* In$_{2}$Al$_{2}$As$_{2}$BiSb in Pmm2, orthorhombic, periodic 1/1 multilayer: WC theoretical band gap 0.00 eV
* CdLiB$_{2}$ in P$\bar{3}$m1, trigonal, periodic 4/4 multilayer: GGA-PBEsol theoretical band gap 0.00 eV
* SnZrGeSiO$_{8}$ in Pm, monoclinic, periodic 1/1 multilayer: GGA-PBE theoretical band gap 1.91 eV
* In$_{2}$IBr in C2/m, monoclinic, periodic 2/2 multilayer: HSE06@PBE theoretical band gap 1.23 eV
* Al2PAs in P-4m2: GW (G₀W₀@PBE) theoretical band gap 1.94 eV
* WSTe, nanosheet, parallel-stacked bilayer, S on top of Te: HSE theoretical band gap 0.47 eV
* HfSiC$_{2}$ in P6$_{3}$mc, hexagonal: MS2 theoretical band gap 1.19 eV
* CoBr$_{2}$, nanosheet: rev-vdW-DF2 (remark: doubtful: the gap is so narrow that the bands may be crossed or inverted) theoretical band gap 0.08 eV